Calculated properties

Task: estimate the transition-state theory on HSE06-D3(BJ)//r²SCAN+rVV10 with a CCSD(T) cluster correction result for the etch step (*O)3SiF + HF(g) → (*O)2SiF2 + *OH (HF breaking the Si-O back bond; once the site has reacted with 1 HF) on bare α-quartz SiO2(0001), closed by siloxane bridges (1.44 nm² cell) (remark: r2SCAN+rVV10 missed its lab check on barriers).
Answer: log10 of the forward rate per vacant site (s⁻¹) from the gas at a reactant partial pressure of 1 Torr and 25 °C -15.4, log10 of the forward rate per vacant site (s⁻¹) from the gas at a reactant partial pressure of 1 Torr and 250 °C -7.8, log10 of the forward rate per vacant site (s⁻¹) from the gas at a reactant partial pressure of 1 Torr and 600 °C -3.6, log10 of the rate constant in s⁻¹ for reaction from the adsorbed state at 25 °C -9.9 and log10 of the rate constant in s⁻¹ for reaction from the adsorbed state at 250 °C -0.7